CoSi₂ (space group No. 225), iron diffusion by exchange with a vacancy, replacing cobalt, with a cobalt-site vacancy as its partner
functional: optB86b-vdW on r2SCAN geometries
remark: not checked against measurements
vacancy–solute binding energy, positive for attraction: 0.07 eV

IrAl (space group No. 221), scandium diffusion by exchange with a vacancy, replacing iridium, with an iridium-site vacancy as its partner
functional: PBEsol on r2SCAN geometries
remark: not checked against measurements; may not be converged with the cell's size
vacancy–solute binding energy, positive for attraction: 0.30 eV

ZrB2 (space group P6/mmm), Ge migration by the vacancy mechanism, on Zr's site, paired with a vacancy of Zr
functional: PBEsol on r2SCAN geometries
remark: not checked against measurements; may not be converged with the cell's size
vacancy–solute binding energy, positive for attraction: 0.63 eV

RhAl (space group Pm-3m), Mg migration by the vacancy mechanism, on Al's site, paired with a vacancy of Al
functional: r2SCAN
remark: not checked against measurements
vacancy–solute binding energy, positive for attraction: -0.09 eV

NbSi₂ (space group No. 180), tantalum diffusion by exchange with a vacancy, replacing niobium, with a niobium-site vacancy as its partner
functional: r2SCAN
remark: not checked against measurements
vacancy–solute binding energy, positive for attraction: 0.00 eV

Mo₃Si (space group No. 223), beryllium diffusion by exchange with a vacancy, replacing molybdenum, with a molybdenum-site vacancy as its partner
functional: optB86b-vdW on r2SCAN geometries
remark: not checked against measurements
vacancy–solute binding energy, positive for attraction: 0.04 eV

MoC (space group No. 187), osmium diffusion by exchange with a vacancy, replacing carbon, with a carbon-site vacancy as its partner
functional: PBEsol on r2SCAN geometries
remark: not checked against measurements; the host rearranges differently round the pair and the lone vacancy
vacancy–solute binding energy, positive for attraction: 1.35 eV

RuSi (space group Pm-3m), Zn migration by the vacancy mechanism, on Ru's site, paired with a vacancy of Ru
functional: optB86b-vdW on r2SCAN geometries
remark: not checked against measurements
vacancy–solute binding energy, positive for attraction: 0.18 eV

RhSi (space group No. 62), indium diffusion by exchange with a vacancy, substitutional on the Si site, paired with a Si vacancy, b < a < c setting
functional: PBEsol on r2SCAN geometries
remark: not checked against measurements
vacancy–solute binding energy, positive for attraction: 0.36 eV

PtAl₂ (space group No. 225), indium diffusion by exchange with a vacancy, replacing aluminum, with an aluminum-site vacancy as its partner
functional: RPBE on r2SCAN geometries
remark: not checked against measurements
vacancy–solute binding energy, positive for attraction: 0.20 eV

TaSi₂ (space group No. 180), iron diffusion by exchange with a vacancy, replacing tantalum, with a tantalum-site vacancy as its partner
functional: optB86b-vdW on r2SCAN geometries
remark: not checked against measurements
vacancy–solute binding energy, positive for attraction: 0.22 eV

ScAl (space group No. 221), nickel diffusion by exchange with a vacancy, replacing scandium, with a scandium-site vacancy as its partner
functional: r2SCAN
remark: not checked against measurements; the whole cell distorts, so it may depend on the cell's size; may not be converged with the cell's size
vacancy–solute binding energy, positive for attraction: 0.10 eV